First-principles data

| Compound | Space group | Case | Theory | Remark | E_surf [J/m2] |
|---|---|---|---|---|---|
| Sc3Si | Pnma | (100) surface, 10.7 Å film | r2SCAN | - | 1.60 |
| In4MgSr5 | P4/mmm | (1 1 0) facet, 8.6 Å film | HSE06 | doubtful: it includes the strain energy of another functional's geometry | 0.57 |
| AuGa2Pt2 | P4/mbm | (1 0 0) facet, 3.7 Å film | r2SCAN | - | 1.45 |
| Ag2Ca4Ga | R-3m | (10-11) facet, 4.4 Å film | r²SCAN+D3(BJ) | - | 0.81 |
| F2KNO | Pnma | (1 0 0) facet, 6.9 Å film | PBEsol | - | 0.16 |
| ferric arsenate | Pmn2_1 | (1 0 0) facet, 5.8 Å film | MACE-MPA-0 (machine-learned potential) | not the ground state | 0.45 |
| CdSe2Sn | P4/mmm | (1 1 0) facet, 11.6 Å film | PBEsol | - | 0.28 |
| C4Hf5N | C2/m | (1 0 0) facet, 18.7 Å film | BEEF-vdW | doubtful: it includes the strain energy of another functional's geometry | 4.11 |
| N2TiV2W | Imm2 | (1 0 0) facet, 5.9 Å film | SCAN+rVV10 | doubtful: it includes the strain energy of another functional's geometry | 2.48 |
| güggenite (Cu2MgO3) | - | (0 1 0) facet, 9.3 Å film | PBEsol | - | 1.46 |
| Ge3Ta4V | I4/mcm | (1 0 0) facet, 10.0 Å film | PBEsol | - | 2.75 |
| NiSbTe | P213 | (001) surface, 9.4 Å film | HSE06 | doubtful: it includes the strain energy of another functional's geometry | 0.40 |
| zinc-blende CdSe | F-43m | (110) surface, 8.6 Å film | LDA | - | 0.42 |
| NiCuAl2 | Fm-3m | (110) surface, 4.1 Å film | r²SCAN+rVV10 | - | 1.65 |
| SrMgAu2Zn2 | P-3m1 | (11-20) surface, 6.7 Å film | PET-OMAD-S (machine-learned potential) | - | 0.90 |
| HgMgS2 | Pna2_1 | (0 1 0) facet, 12.2 Å film | r²SCAN+SOC | doubtful: it includes the strain energy of another functional's geometry | 0.40 |
| BaMgGe | P213 | (110) surface, 10.2 Å film | PBEsol | - | 0.61 |
| Cd3HgS3Se | Cm | (0 1 0) facet, 10.4 Å film | r2SCAN | - | 0.34 |
| BiCY3 | P6_3/mmc | (10-10) facet, 5.8 Å film | PBEsol | - | 0.67 |
| MoBiF6 | R-3 | (10-10) surface, 4.9 Å film | PET-OMat-S (machine-learned potential) | - | 0.28 |
| scheelite-type calcium molybdate | - | (1 0 1) facet, 9.5 Å film | PET-OMAD-S (machine-learned potential) | - | 0.58 |
| B2 AlGd | Pm-3m | (1 1 0) facet, 5.1 Å film | r2SCAN | - | 1.01 |
| Ge2NbO6Y | Amm2 | (0 1 0) facet, 12.4 Å film | r²SCAN+D3(BJ)-ATM | - | 0.71 |
| AgTaZr | P4/nmm | (1 0 0) facet, 8.5 Å film | EAM (force field) | - | 1.72 |